{"compound": "aqueous cleavage of the Si-Sb bond of SiH2(OH)-SbH2 (a cluster model of antimony-doped silicon) by OH⁻ with N(CH3)4⁺", "system": "direct reaction with 1 M pre-associated etchant without forming an adduct, 3 extra explicit solvent waters", "method": "ωB97M-V/C-PCM//B3LYP-D4", "remark": "this method missed its lab check", "reactant-complex free energy at 25 °C, referenced to the free reactants [kJ/mol]": -25.7, "Gibbs energy of the first transition state relative to the separated reactants (Si-O forms, Si-Sb breaks and 2 H transfers, 25 °C) [kJ/mol]": 20.2, "G(intermediate) − G(separated reactants) at 25 °C (bond broken, new group on the center) [kJ/mol]": -76.7, "ΔG(separated reactants → TS2) at 25 °C (H transfer) [kJ/mol]": -45.8, "free energy of the product complex with respect to the isolated reactants at 25 °C [kJ/mol]": -84.0}
{"compound": "aqueous cleavage of the Ti-N bond of Ti(OOH)(OH)2-NHTi(OH)3 (a cluster model of titanium nitride in peroxide) by F⁻", "system": "3 additional explicit water molecules, 1 M etchant, pathway in which the metal first binds the incoming group", "method": "ωB97M-V/SMD//B3LYP-D4", "remark": "this method missed its lab check; includes the metal's uptake of water; the metal may hold too few waters; forms with a further bridge, which can be much lower, were left out", "reactant-complex free energy at 25 °C, referenced to the free reactants [kJ/mol]": 1.2, "Gibbs free energy of the first transition state (Ti-F bond formation) relative to the separated reactants at 25 °C [kJ/mol]": 15.2, "G(intermediate) − G(separated reactants) at 25 °C (bond intact, new non-aqua ligand on the metal) [kJ/mol]": -31.3, "relative free energy of TS2 at 25 °C (Ti-N cleavage, separated reactants taken as zero) [kJ/mol]": -10.3, "free energy of the product complex with respect to the isolated reactants at 25 °C [kJ/mol]": -112.1}
{"compound": "aqueous cleavage of the B-O bond of B(OH)2-OPO(OH)2 (a cluster model of borophosphosilicate glass) by H3PO4", "system": "3 added explicit waters, c(etchant) = 1 mol/L, along the associative path", "method": "ωB97M-V/SMD//B3LYP-D4", "remark": "this method missed its lab check", "reactant-complex free energy at 25 °C, referenced to the free reactants [kJ/mol]": 3.9, "ΔG_TS1 vs. isolated reactants (B–O bond making plus 2 H transfers, T = 25 °C) [kJ/mol]": 17.0, "ΔG of the first intermediate (adduct) vs. separated reactants at 25 °C [kJ/mol]": -8.4, "ΔG(separated reactants → TS2) at 25 °C (H transfer) [kJ/mol]": -3.2, "Gibbs free energy of the second intermediate (adduct) relative to the separated reactants at 25 °C [kJ/mol]": -6.3, "ΔG(isolated reactants → TS3) at 25 °C with B-O bond breaking and H transfer in TS3 [kJ/mol]": 11.3}
{"compound": "the aqueous oxidation of the Ge-H bond of GeH2(SiH3)-H (a cluster model of SiGe) by H2O2 with HF", "system": "3 further explicit waters, etchant at 1 mol/L, its parts already together, one-step oxidation", "method": "ωB97M-V/C-PCM//B3LYP-D4", "remark": "this method missed its lab check", "reactant-complex free energy at 25 °C, referenced to the free reactants [kJ/mol]": 36.2, "free energy of the product complex with respect to the isolated reactants at 25 °C [kJ/mol]": -348.5}
{"compound": "aqueous cleavage of the Si-O bond of Si(CH3)2-O in the ring Si(CH3)2O(SiH2O)2 (a cluster model of a low-k organosilicate) by HF with H3O⁺", "system": "direct reaction with 1 M pre-associated etchant without forming an adduct, 3 extra explicit solvent waters", "method": "PBE0-D3(BJ)/SMD//B3LYP-D4", "remark": "this method missed its lab check", "reactant-complex free energy at 25 °C, referenced to the free reactants [kJ/mol]": 30.6, "Gibbs energy of activation Δ‡G with respect to the separate reactants (Si-F forms as Si-O breaks, transfer of 3 H, T = 25 °C) [kJ/mol]": 88.3, "free energy of the product complex with respect to the isolated reactants at 25 °C [kJ/mol]": 0.4}
{"compound": "Si-H bond of Si(OSiH3)2(SiH3)-H, a model cluster for native silicon oxide, oxidized by aqueous H2O2 with added HCl", "system": "3 additional explicit water molecules, 1 M preassociated etchant, single-step oxidation", "method": "r²SCAN-D4/SMD//B3LYP-D4", "remark": "this method missed its lab check", "reactant-complex free energy at 25 °C, referenced to the free reactants [kJ/mol]": 32.0, "relative Gibbs free energy of the TS (separated reactants = 0, 25 °C, forms Si-O and H-O, breaks Si-H and O-O, transfers 2 H) [kJ/mol]": 85.1, "free energy of the product complex with respect to the isolated reactants at 25 °C [kJ/mol]": -442.7}
{"compound": "the aqueous cleavage of the Si-Br bond of Si(SiH3)3-Br (a cluster model of silicon after a halogen's etch) by water", "system": "6 further explicit waters, in pure water, associative path", "method": "r²SCAN-D4/SMD//B3LYP-D4", "remark": "this method missed its lab check", "reactant-complex free energy at 25 °C, referenced to the free reactants [kJ/mol]": 27.3, "Gibbs energy of the addition intermediate at 25 °C measured from the isolated reactants [kJ/mol]": 8.0, "Gibbs free energy of TS2 (Si–Br bond cleavage with H transfer) relative to the separated reactants at 25 °C [kJ/mol]": 5.3, "free energy of the product complex with respect to the isolated reactants at 25 °C [kJ/mol]": -20.1}
{"compound": "GeH2(SiH3)-H cluster modelling SiGe, with its Ge-H bond oxidized by H2O2 + F⁻ in aqueous solution", "system": "3 additional explicit water molecules, 1 M preassociated etchant, single-step oxidation", "method": "ωB97M-V/SMD//B3LYP-D4", "remark": "this method missed its lab check", "reactant-complex free energy at 25 °C, referenced to the free reactants [kJ/mol]": 24.9, "free energy of the product complex with respect to the isolated reactants at 25 °C [kJ/mol]": -345.2}
{"compound": "the aqueous cleavage of the Si-O bond of SiH2(GeH3)-OH (a cluster model of SiGe) by acid hydrolysis with H3O⁺", "system": "3 further explicit waters, etchant at 1 mol/L, associative path", "method": "r²SCAN-D4/SMD//B3LYP-D4", "remark": "this method missed its lab check; probably too high, as the hydronium must stay beside the bond", "reactant-complex free energy at 25 °C, referenced to the free reactants [kJ/mol]": 27.4, "Gibbs energy of the addition intermediate at 25 °C measured from the isolated reactants [kJ/mol]": 50.0, "free energy of the product complex with respect to the isolated reactants at 25 °C [kJ/mol]": 25.7}
{"compound": "H3O⁺-assisted hydrolysis of Si(OH)3–OSiH3 (a cluster mimicking SiO2) at the Si–O bond in water", "system": "6 added explicit waters, c(etchant) = 1 mol/L, along the associative path", "method": "PBE0-D3(BJ)/SMD//B3LYP-D4", "remark": "this method missed its lab check; probably too high, as the hydronium must stay beside the bond", "reactant-complex free energy at 25 °C, referenced to the free reactants [kJ/mol]": 13.8, "Gibbs free energy of the first transition state (Si-O bond formation) relative to the separated reactants at 25 °C [kJ/mol]": 63.4, "Gibbs energy of the addition intermediate at 25 °C measured from the isolated reactants [kJ/mol]": 58.6, "ΔG_TS2 (Si-O breaking + 2 H transfers, T = 25 °C, relative to the free reactants) [kJ/mol]": 73.0, "free energy of the product complex with respect to the isolated reactants at 25 °C [kJ/mol]": 30.1}
{"compound": "aqueous-phase rupture of the Si–O linkage by H2O, facilitated by H3PO4, in tin silicate modeled as the cluster Si(OH)3-OSn(OH)3", "system": "3 added explicit waters, c(etchant) = 1 mol/L, along the associative path", "method": "r²SCAN-D4/SMD//B3LYP-D4", "remark": "this method missed its lab check; includes the metal's uptake of water; the metal may hold too few waters; forms with a further bridge, which can be much lower, were left out", "reactant-complex free energy at 25 °C, referenced to the free reactants [kJ/mol]": -63.7, "ΔG of the first intermediate (adduct) vs. separated reactants at 25 °C [kJ/mol]": -7.3}
{"compound": "the aqueous cleavage of the Si-O bond of Si(OSiH3)2(OH)-OH (a cluster model of SiO2) by water", "system": "3 further explicit waters, in pure water, associative path", "method": "LC-ωPBE-D3(BJ)/SMD//B3LYP-D4", "remark": "this method missed its lab check", "reactant-complex free energy at 25 °C, referenced to the free reactants [kJ/mol]": 12.7, "Gibbs free energy of the first transition state (Si-O bond formation) relative to the separated reactants at 25 °C [kJ/mol]": 59.2, "ΔG of the first intermediate (adduct) vs. separated reactants at 25 °C [kJ/mol]": 48.8, "Gibbs free energy of the second intermediate (adduct) relative to the separated reactants at 25 °C [kJ/mol]": 89.4, "relative free energy ΔG of the adduct INT3 at 25 °C with the separated reactants as reference [kJ/mol]": 50.8, "free energy of the product complex with respect to the isolated reactants at 25 °C [kJ/mol]": 12.1}
{"compound": "aqueous cleavage of the Si-B bond of SiF3-BH3⁻ (a cluster model of boron-doped silicon) by F⁻", "system": "3 added explicit waters, c(etchant) = 1 mol/L, along the associative path", "method": "DLPNO-CCSD(T)/CBS//B3LYP-D4 plus ωB97M-V/SMD solvation", "remark": "this method missed its lab check; continuum solvation is poor at so high a charge", "reactant-complex free energy at 25 °C, referenced to the free reactants [kJ/mol]": 43.2, "Gibbs free energy of the first transition state (Si-O bond formation and H transfer) relative to the separated reactants at 25 °C [kJ/mol]": 106.0, "ΔG of the first intermediate (adduct) vs. separated reactants at 25 °C [kJ/mol]": 96.0, "ΔG(separated reactants → TS2) at 25 °C (H transfer) [kJ/mol]": 147.3, "Gibbs free energy of the second intermediate (adduct) relative to the separated reactants at 25 °C [kJ/mol]": 23.4, "Gibbs energy of the third transition state relative to the separated reactants (Si-F forms and Si-B breaks, 25 °C) [kJ/mol]": 68.8}
{"compound": "the aqueous oxidation of the Si-Si bond of SiF3-SiH2SiH3 (a cluster model of silicon) by peracetic acid", "system": "3 further explicit waters, etchant at 1 mol/L, multistep oxidation", "method": "LC-ωPBE-D3(BJ)/SMD//B3LYP-D4", "remark": "this method missed its lab check", "reactant-complex free energy at 25 °C, referenced to the free reactants [kJ/mol]": 28.0, "Gibbs free energy of the first transition state (Si-O bond formation and H transfer) relative to the separated reactants at 25 °C [kJ/mol]": 30.4, "Gibbs energy of the addition intermediate at 25 °C measured from the isolated reactants [kJ/mol]": 25.6, "free energy of the second TS referenced to infinitely separated reactants (2 Si–O bonds form, Si–Si and O–O break) at 25 °C [kJ/mol]": 63.0, "free energy of the product complex with respect to the isolated reactants at 25 °C [kJ/mol]": -515.8}
{"compound": "the aqueous cleavage of the Si-C bond of SiF3-CH2SiH3 (a cluster model of SiC or SiCO) by OH⁻ with N(CH3)4⁺", "system": "3 further explicit waters, etchant at 1 mol/L, its parts already together, associative path", "method": "r²SCAN-D4/SMD//B3LYP-D4", "remark": "this method missed its lab check", "reactant-complex free energy at 25 °C, referenced to the free reactants [kJ/mol]": 22.0, "Gibbs energy of the addition intermediate at 25 °C measured from the isolated reactants [kJ/mol]": -55.4, "G(TS2) − G(separated reactants), Si–O forming, Si–C breaking, H transfer, 25 °C [kJ/mol]": 68.8, "free energy of the product complex with respect to the isolated reactants at 25 °C [kJ/mol]": -144.7}
{"compound": "H3O⁺-assisted hydrolysis of SiF3–OSi(OH)3 (a cluster mimicking SiO2) at the Si–O bond in water", "system": "2 added explicit waters, c(etchant) = 1 mol/L, along the associative path", "method": "r²SCAN-D4/SMD//B3LYP-D4", "remark": "this method missed its lab check; probably too high, as the hydronium must stay beside the bond", "reactant-complex free energy at 25 °C, referenced to the free reactants [kJ/mol]": 20.0, "Gibbs free energy of the first transition state (Si-O bond formation) relative to the separated reactants at 25 °C [kJ/mol]": 46.0, "ΔG of the first intermediate (adduct) vs. separated reactants at 25 °C [kJ/mol]": 38.8, "ΔG(separated reactants → transition state 2) for forming the Si–O bond at 25 °C [kJ/mol]": 68.5, "Gibbs free energy of the second intermediate (adduct) relative to the separated reactants at 25 °C [kJ/mol]": 61.2, "relative free energy ΔG of the adduct INT3 at 25 °C with the separated reactants as reference [kJ/mol]": 54.5}